Calculated properties

According to binary-encounter-Bethe (BEB) theory on Hartree-Fock orbitals with an ωB97M-V threshold, gaseous YPhCl2 (name: dichloro(phenyl)yttrium) (remark: not checked against measurements) has an electron collisional ionisation rate coefficient in a Maxwellian plasma with kT_e = 2 eV of 6.9e-16 m³/s, an electron collisional ionisation rate coefficient in a Maxwellian plasma with kT_e = 3 eV of 5.3e-15 m³/s, an electron collisional ionisation rate coefficient in a Maxwellian plasma with kT_e = 5 eV of 3.3e-14 m³/s and an electron collisional ionisation rate coefficient in a Maxwellian plasma with kT_e = 10 eV of 1.6e-13 m³/s.
According to binary-encounter-Bethe (BEB) theory on Hartree-Fock orbitals with an ωB97M-V threshold, gaseous Co(NO) (name: nitrosylcobalt) (remark: not checked against measurements; its ionization threshold is unsure; Hartree-Fock's electronic state differs from DFT's, so it's rougher; a ground state's spin is unsure; spin-contaminated; lacks the spin-orbit correction) has an electron collisional ionisation rate coefficient in a Maxwellian plasma with kT_e = 2 eV of 5e-16 m³/s, an electron collisional ionisation rate coefficient in a Maxwellian plasma with kT_e = 3 eV of 2.7e-15 m³/s, an electron collisional ionisation rate coefficient in a Maxwellian plasma with kT_e = 5 eV of 1.3e-14 m³/s and an electron collisional ionisation rate coefficient in a Maxwellian plasma with kT_e = 10 eV of 5.2e-14 m³/s.